Simulation summary

* CF$_{4}$ (C2/c, no. 15), at 2 GPa: rVV10 lowest optical phonon at the zone centre (negative if imaginary) 60.95 cm⁻¹
* In$_{2}$Mg (I4/mmm, no. 139), +1.5% uniaxial deformation along [110]: GGA-PBEsol lowest optical phonon at the zone centre (negative if imaginary) 44.81 cm⁻¹
* CoFe$_{6}$Rh (P$\bar{4}$m2, no. 115): MACE-MPA-0 (machine-learned potential) lowest optical phonon at the zone centre (negative if imaginary) 81.42 cm⁻¹
* Nb4Pt3Rh (Pmmm): GGA-PBEsol lowest optical phonon at the zone centre (negative if imaginary) 99.24 cm⁻¹
* Co$_{3}$MnNi$_{2}$ (C2/m, no. 12): GGA-PBEsol lowest optical phonon at the zone centre (negative if imaginary) 172.2 cm⁻¹
* Li$_{2}$Pd$_{5}$Sb (I4/mmm, no. 139): GGA-PBEsol lowest optical phonon at the zone centre (negative if imaginary) 85.75 cm⁻¹
* C$_{20}$H$_{14}$N$_{2}$S$_{6}$ (P2$_{1}$/c, no. 14): PET-MAD-S 1.6+D3(BJ) (machine-learned potential) lowest optical phonon at the zone centre (negative if imaginary) 26.90 cm⁻¹
* AsCr$_{2}$IrO$_{8}$ (Cmmm, no. 65): MACE-MPA-0 (machine-learned potential) lowest optical phonon at the zone centre (negative if imaginary) 113.0 cm⁻¹
* RuCo2Ni (Cm): PET-OMat-S (machine-learned potential) lowest optical phonon at the zone centre (negative if imaginary) 125.4 cm⁻¹
* CuHfN$_{2}$ (I4$_{1}$/amd, no. 141): PET-MAD-S 1.6 (machine-learned potential) lowest optical phonon at the zone centre (negative if imaginary) 77.25 cm⁻¹
* Nb$_{5}$Ta$_{4}$ (P$\bar{3}$m1, no. 164): SevenNet-0 (machine-learned potential) lowest optical phonon at the zone centre (negative if imaginary) 52.59 cm⁻¹
* AlGaNSb (P2/m, no. 10): PET-OMAD-S (machine-learned potential) lowest optical phonon at the zone centre (negative if imaginary) 22.81 cm⁻¹